formula	symmetry	system	method	calculated E_g (direct) [eV]	experimental value
rubidium potassium copper carbide RbKCu2C4	P-4m2	-	HSE06	3.283	-
BeHg4Te5	I-4	+0.8% biaxial strain in the (001) plane	HSEsol	0.506	-
mercuric chloride (HgCl2)	R-3m	-	HSE06	3.385	HgCl2 (Pnma): band gap = 4.4 eV
SrAs2O6	P-31m	at 7.5 GPa	HSE06@PBE	6.240	-